When Ga5CuO8 [F-43m] is calculated with r2SCAN, the imaginary part of the dielectric constant due to interband transitions at 3 eV is 0.04 and the imaginary part of the dielectric constant due to interband transitions at 5 eV is 1.9. When NiK3Cl6 [P4/mnc] is calculated with r2SCAN+U+rVV10, the electron occupation of the 3p subshell per potassium atom is 6.0, the VBM-referenced center of mass of the occupied K 3p partial DOS is -11.69 eV, the electron occupation of the 3d subshell per nickel atom is 8.2, the VBM-referenced center of mass of the occupied Ni 3d partial DOS is -3.37 eV, the electron occupation of the 3p subshell per chlorine atom is 5.6 and the VBM-referenced center of mass of the occupied Cl 3p partial DOS is -1.50 eV. When skutterudite Ru4BaSb12 is calculated with r2SCAN (remark: metallic, and in good metals electrons carry most of the heat), the ratio of bulk to shear moduli (K/G) is 1.75, the longitudinal speed of sound is 4.67 km/s, the transverse sound velocity is 2.66 km/s, the mean acoustic wave velocity is 2.96 km/s, the Debye temperature θ_D is 304 K and the minimum lattice thermal conductivity κ_min is 0.66 W m-1 K-1. We ran r2SCAN+U on Nb2MnBa3O9 [P-3m1] and found that its mean atoms-in-molecules (AIM) basin volume for Ba is 21.8 Å^3, its mean atoms-in-molecules (AIM) basin volume for Mn is 9.5 Å^3, its mean atoms-in-molecules (AIM) basin volume for Nb is 8.9 Å^3 and its mean atoms-in-molecules (AIM) basin volume for O is 13.1 Å^3. When W2V4C3As3 [C2/c] is calculated with r2SCAN, the electron occupation of the 3d subshell per vanadium atom is 3.9, the occupied V 3d band center relative to the Fermi level is -2.98 eV, the electron occupation of the 5d subshell per tungsten atom is 4.9, the occupied W 5d band center relative to the Fermi level is -4.32 eV, the electron occupation of the 2p subshell per carbon atom is 3.3 and the occupied C 2p band center relative to the Fermi level is -5.25 eV. We ran r2SCAN on TiMgSc2N [P4/mmm] (remark: metallic, and in good metals electrons carry most of the heat) and found that its ratio of bulk to shear moduli (K/G) is 1.35, its longitudinal speed of sound is 8.00 km/s, its transverse sound velocity is 4.89 km/s, its mean acoustic wave velocity is 5.40 km/s, its Debye temperature θ_D is 625 K and its minimum lattice thermal conductivity κ_min is 1.5 W m-1 K-1. When Nb4SrO6 [P4/mmm] is calculated with r2SCAN, the small-sphere absorption in water over the 400–700 nm range is 22 μm²/μm³ and the small-sphere absorption in water over the 700–1350 nm range is 8.5 μm²/μm³. We ran r2SCAN on VK2RbO4 [I-42m] and found that its CBM effective mass is 2.80 mₑ. We ran r2SCAN+rVV10 on BiEr2Na3Te6 [C2/m] and found that its VB1–VB2 splitting is 0.00 eV. We ran r2SCAN on Pd2Ca4Sr [P21/m] and found that its electron occupation of the 4d subshell per palladium atom is 9.7 and its occupied Pd 4d band center relative to the Fermi level is -2.91 eV. When Y2LaSe3 [Immm] is calculated with r2SCAN+rVV10, the CIELAB lightness L* is 72, the CIE 1976 a* coordinate is 3, the b* value is 39 and the C*_ab is 39. When CaSrN [R3m] is calculated with r2SCAN+rVV10, the free-carrier plasma energy without interband screening is 2.72 eV, the smallest principal Drude plasma energy ħω_p is 0.94 eV, the energy of the lowest plasmon mode is 1.36 eV, the onset of interband transitions is 1.72 eV, the extent of the optically clear region above the plasmon energy is 0.36 eV and the α_s (opaque sample) is 68 %.